Calculated properties

InGa6AlN8 [F-43m], neutral Al-on-Ga antisite, 32-atom cell, from the pure elements
functional: r²SCAN
ΔEf: -1.96 eV